Simulation summary

orthorhombic RuCoPtSi<sub>6</sub> (Imm2) was studied in GGA-PBEsol (remark: doubtful: it includes the strain energy of another functional's geometry), where its formation energy per atom equals -0.47 eV per atom. Al4TiC4 (P-3m1) (+2% uniaxial strain along [1-100]) was studied in GGA-PBE, where its average transverse strain equals -0.492 %.